Computed values

crystal & symmetry & method & 450 nm reflectance [%] & 550 nm reflectance [%] & 633 nm reflectance [%] & 650 nm reflectance [%] \\
\hline
In2Rh3Ba & P6/mmm & r²SCAN & 44 & 59 & 55 & 55 \\
In2Ir3Nb & P4/mmm & r²SCAN & 50 & 56 & 55 & 56 \\
PdRhBaSb2 & P4/nmm & r²SCAN & 27 & 41 & 50 & 55 \\
Au4Sr3 & Immm & r²SCAN & 49 & 43 & 44 & 45 \\
CaCu2ZnSi & Imm2 & r²SCAN & 61 & 60 & 57 & 57 \\
Al3GaCu4Y2 & P-4m2 & r²SCAN & 43 & 38 & 68 & 70 \\
GaMg14Sb & Amm2 & r²SCAN & 86 & 86 & 86 & 86 \\
OsEr3 & Pnma & r²SCAN & 51 & 52 & 51 & 51 \\
GaAu2Ca6 & Fmmm & r²SCAN & 58 & 74 & 74 & 74 \\
SrRaAs6 & Cm & r²SCAN+rVV10 & 38 & 40 & 36 & 36 \\
CoFe7N2 & Fm-3m & r²SCAN & 47 & 46 & 47 & 47 \\
DyCo2B2 & I4/mmm & r²SCAN & 41 & 48 & 51 & 51 \\